DFT results

When LaSc2Te4 (Cmcm) is calculated with r2SCAN+rVV10, the ε2^inter(0.5 eV) is 16, the ε2^inter(0.75 eV) is 8.8, the ε2^inter(1 eV) is 6.0, the ε2^inter(1.25 eV) is 2.3, the ε2^inter(1.5 eV) is 1.1 and the ε2^inter(2 eV) is 2.7.
When Ti4C2ON (R-3m) is calculated with r2SCAN meta-GGA, the ε2^inter(0.5 eV) is 23, the ε2^inter(0.75 eV) is 8.9, the ε2^inter(1 eV) is 9.6, the ε2^inter(1.25 eV) is 20, the ε2^inter(1.5 eV) is 7.8 and the ε2^inter(2 eV) is 4.4.
We ran r2SCAN meta-GGA on Heusler Ni2TiGa and found that its ε2^inter(3 eV) is 22 and its ε2^inter(5 eV) is 7.2.
When Mg2Au5 (C2/c) is calculated with r2SCAN meta-GGA, the ε2^inter(3 eV) is 5.7 and the ε2^inter(5 eV) is 4.3.